DFT results

Q: What does HSE06 give for Ga2Sc3InN6 (P1)?
A: The formation energy referenced to the Imm2 phases of GaIn₂N₃ and GaSc₂N₃ is -4.195 meV atom⁻¹.

Q: What does r2SCAN give for Ga₂ScIn₃N₆ (gallium scandium indium nitride) (#1)?
A: The formation energy referenced to the Imm2 phases of GaIn₂N₃ and GaSc₂N₃ is -1.742 meV atom⁻¹.